* Ru(C2H5)(ad) + H(ad) → Ru(ad) + C2H6(ad) on Ru(10-15): r²SCAN+rVV10//rev-vdW-DF2 (remark: this method puts whole depositions too far uphill) ΔE of reaction with adsorbates at infinite separation 0.62 eV
* hydrogen abstraction from CH3OH* by acac*, yielding CH3O* and Hacac*, on Mo(110), Hacac: acetylacetone (enol), acac: acetylacetonate: r²SCAN+rVV10//rev-vdW-DF2 (remark: not checked against measurements) ΔE of reaction with adsorbates at infinite separation -0.41 eV